## gas-phase MnCl(CO)3⁺ production via e⁻ + MnCl(CO)4 → MnCl(CO)3⁺ + CO + 2e⁻
B2GP-PLYP-D3(BJ)//ωB97X-D3(BJ) results
remark: not checked against measurements
reaction threshold energy from thermochemistry at 0 K: 8.88 eV

## bixbyite In2O3, oxygen-titanium pair (O(i)–Ti(In)), charge 0, spin 1/2, on the In site with 6 O at a mean 2.19 Å, about C1 symmetry, nucleus: In with 6 O at 2.13 to 2.25 Å, 3.03 Å from the atom with the most spin
HSE results
remark: this charge is never the stable one; the isotropic part lacks core polarization
isotropic hyperfine coupling constant a_iso for ¹¹⁵In: -45.7 MHz
anisotropic ¹¹⁵In hyperfine interaction constant b (A∥ = a + 2b): -1.45 MHz

## one Ca atom on free-standing monolayer 1H-MoS2 with two neighbouring empty S columns, at the transition state for passing through
r²SCAN+rVV10 results
energy cost of deforming the sheet: 2.42 eV

## Si_Al substitutional defect at the coincidence-site interface of Al3Sc(111) and TiN(111), the latter Ti-terminated, Γ = 1/0.87 atoms/nm², 1:4 interface supercell, twisted by 0°, TiN lattice strained -3.4% and -3.4%
RPBE results
remark: the same calculation in r2SCAN missed its lab check; an idealized interface, with no sites tried inside the TiN; the conductor would break within itself first
free-surface minus interface segregation energy per solute atom (Rice-Wang, negative = embrittling), with the solute on the TiN fracture surface: 0.67 eV

## gas-phase Ga(SiCl3)Cl2 fragmenting into Ga(SiCl3)Cl and atomic chlorine
B2GP-PLYP-D3(BJ)//ωB97X-D3(BJ) results
remark: not checked against measurements
dissociation energy at 0 K: 4.17 eV

## B in place of one Al atom 5.8 Å below the Al-terminated RuAl(100) surface
BEEF-vdW on rescaled rev-vdW-DF2 geometries results
remark: the same calculation in rev-vdW-DF2 missed its lab check on pure metals
substitutional impurity formation energy (μ_B set by gaseous BH3 minus 3/2 H2, μ_Al by bulk solid Al): 1.29 eV

## amorphous HfO2 with 6.7 OH per nm², tricarbonyl(trimethylenemethane)ruthenium adsorbed on a full inhibitor layer of aniline (bound by aniline + OH* → C6H6N* + H2O; 4.2 per nm²), 1.19 nm² cell, gas at 10 Pa
transition-state theory on r²SCAN+rVV10 results
remark: not checked against measurements; one patch of a glass that a learned potential made; with estimated vibrations
log10 of the equilibrium site occupancy (fraction of sites) by the intact molecule at 250 °C, neglecting reactions: -9.8

## substitutional N on the O site plus added F near the a-SiO2/a-InGaZnO4 heterointerface (interface model 2), 3.5 Å from interface 1 on the amorphous InGaZnO4 side
HSE results
remark: one site in one model
total spin magnetization in charge state -1: 1 Bohr magnetons
Hirshfeld spin on the main spin-bearing atom, N, q = -1: 0.68 Bohr magnetons

## SiClF3_ad → SiClF2_ad + F_ad on TiSi2(021) (C49 phase, Si termination, axes b > c > a)
RPBE//rev-vdW-DF2 results
remark: not checked against measurements
reaction energy E_rxn, non-interacting separate adsorbates: -0.10 eV

## 1H-MoS2 monolayer, free-standing, with one top-side S point vacancy and one Pd atom
r²SCAN+rVV10 results
remark: not checked against measurements
energy barrier for penetration through the sheet from above, measured from the landing site: 6.06 eV
ΔE‡ for upward passage through the sheet, relative to the landing site on the lower face: 4.13 eV

## C2/MoSi2(10-11) (hexagonal phase, Si termination)
r²SCAN+rVV10//rev-vdW-DF2 results
remark: the same calculation in rev-vdW-DF2 missed its lab check
formation energy relative to CH4(g) and H2(g): 4.11 eV

## metal-insulator-metal stack (monoclinic HfO2(001), Ti3AlC(001) electrodes), Al atom (bonded to 8 Ti at 2.69 to 2.86 Å and 1 Hf at 3.00 Å; in the electrode's outer plane) in a stack
r²SCAN ΔSCF results
remark: atoms' shifts narrowly missed their lab check; one small model of the interface; the stack's own moments are left out
Al 2p core-level binding energy referenced to EF and calibrated against one experimental peak: 71.56 eV